DFT results

Compound  Space group  Functional  Result
LuNi2 Laves phase  -  DFT (r2SCAN)  average Bader volume per Lu atom 13.9 Å³; average Bader volume per Ni atom 14.5 Å³
TiPd15Sn4  P4/mmm  DFT (r2SCAN)  average Bader volume per Ti atom 9.6 Å³; average Bader volume per Pd atom 16.2 Å³; average Bader volume per Sn atom 15.5 Å³
Ti2Pt3Si4  Cmce  DFT (r2SCAN)  average Bader volume per Ti atom 11.1 Å³; average Bader volume per Pt atom 21.4 Å³; average Bader volume per Si atom 11.6 Å³
C6H7NO2  P-1  r2SCAN+rVV10  average Bader volume per C atom 9.1 Å³; average Bader volume per H atom 4.8 Å³; average Bader volume per O atom 16.0 Å³; average Bader volume per N atom 14.6 Å³
C32H22Cl2N2O4Pd  P-1  r2SCAN+rVV10  average Bader volume per N atom 11.3 Å³; average Bader volume per H atom 5.9 Å³; average Bader volume per Pd atom 16.2 Å³; average Bader volume per C atom 10.2 Å³; average Bader volume per O atom 16.6 Å³; average Bader volume per Cl atom 31.8 Å³
Cu3ScO6  Cmmm  DFT (r2SCAN)  average Bader volume per Cu atom 8.7 Å³; average Bader volume per Sc atom 8.3 Å³; average Bader volume per O atom 11.2 Å³
Pd2PtSn4  C2/m  DFT (r2SCAN)  average Bader volume per Pd atom 20.3 Å³; average Bader volume per Pt atom 22.9 Å³; average Bader volume per Sn atom 21.4 Å³
Zr2PtAl3  R-3m  DFT (r2SCAN)  average Bader volume per Zr atom 16.1 Å³; average Bader volume per Pt atom 31.0 Å³; average Bader volume per Al atom 13.4 Å³
Sr8RhAu2In  P2/m  DFT (r2SCAN)  average Bader volume per Sr atom 29.8 Å³; average Bader volume per Rh atom 62.5 Å³; average Bader volume per Au atom 62.2 Å³; average Bader volume per In atom 82.9 Å³
CoFeS4  P2/m  DFT (r2SCAN)  average Bader volume per Co atom 9.5 Å³; average Bader volume per Fe atom 9.3 Å³; average Bader volume per S atom 16.2 Å³
PtSe  P42/mmc  DFT (r2SCAN)  average Bader volume per Pt atom 23.1 Å³; average Bader volume per Se atom 20.2 Å³
C16H17NO2S  P-1  r2SCAN+rVV10  average Bader volume per C atom 10.3 Å³; average Bader volume per H atom 6.1 Å³; average Bader volume per O atom 17.9 Å³; average Bader volume per N atom 13.5 Å³; average Bader volume per S atom 5.5 Å³
K2In3GaI6  C2/m  r2SCAN+rVV10  average Bader volume per K atom 22.3 Å³; average Bader volume per In atom 32.8 Å³; average Bader volume per Ga atom 26.2 Å³; average Bader volume per I atom 53.3 Å³
zinc blende GaP  -  DFT (r2SCAN)  average Bader volume per Ga atom 14.8 Å³; average Bader volume per P atom 25.7 Å³
Ti4AgIn5  P4/mmm  DFT (r2SCAN)  average Bader volume per Ti atom 14.0 Å³; average Bader volume per Ag atom 19.3 Å³; average Bader volume per In atom 23.4 Å³
TmNi2Al3  P6/mmm  DFT (r2SCAN)  average Bader volume per Tm atom 15.5 Å³; average Bader volume per Ni atom 23.1 Å³; average Bader volume per Al atom 10.1 Å³